{"formula": "normal spinel Mg₂O₄Sn", "xc": "DFT (PBEsol)", "longitudinal acoustic velocity (polycrystalline average) [km/s]": 7.036, "aggregate shear-wave velocity VS [km/s]": 3.703, "Debye temperature ΘD from the average sound velocity [K]": 549.7, "expt.": "longitudinal speed of sound 6.83 km/s (spinel, polycrystal), transverse speed of sound 3.91 km/s (spinel, polycrystal)"}
{"formula": "HfN₂Sc", "sg": "P6₃/mmc, no. 194", "case": "O-for-N substitution (ON), 1 out of 16", "xc": "r2SCAN meta-GGA", "substitutional energy [eV]": -1.69}